LaZn2Al [Cmcm, No. 63] by r²SCAN → CIELAB lightness L* 83, CIELAB red-green coordinate a* 0.00, b* value -1, chroma in the CIE L*a*b* colour space 1
LaPd4Si2 [P42/mnm, No. 136] by r²SCAN → CIELAB lightness L* 78, CIELAB red-green coordinate a* 1, b* value 2, chroma in the CIE L*a*b* colour space 2
CoPtSi4 [R-3m] by r²SCAN → CIELAB lightness L* 66, CIELAB red-green coordinate a* 0.00, b* value -1, chroma in the CIE L*a*b* colour space 1
AgCu3S3 [R-3, No. 148] by r²SCAN → CIELAB lightness L* 43, CIELAB red-green coordinate a* 2, b* value -6, chroma in the CIE L*a*b* colour space 6
Ni2PdP [Cmcm, No. 63] by r²SCAN → CIELAB lightness L* 77, CIELAB red-green coordinate a* 4, b* value 6, chroma in the CIE L*a*b* colour space 7
Cu2Au6Ge [C2/m, No. 12] by r²SCAN → CIELAB lightness L* 84, CIELAB red-green coordinate a* 3, b* value 6, chroma in the CIE L*a*b* colour space 7
Hf2ZrBi [P4/mmm, No. 123] by r²SCAN → CIELAB lightness L* 77, CIELAB red-green coordinate a* -3, b* value -1, chroma in the CIE L*a*b* colour space 3
PtCuAuIn [I-4m2] by r²SCAN → CIELAB lightness L* 77, CIELAB red-green coordinate a* 5, b* value 1, chroma in the CIE L*a*b* colour space 6